Simulation summary

When InPd$_{3}$Sn$_{2}$ (P6$_{3}$/mmc) is calculated with revTPSS (remark: doubtful: it includes the strain energy of another functional's geometry), the total energy minus that of the P6/mmm configuration in which 60% of pairs are unlike is 49.69 meV/atom.